Simulation summary

We ran PET-MAD-S 1.6 (machine-learned potential) on Hf4ZrCN4 [R3m] and found that its formation energy is -1.80 eV per atom.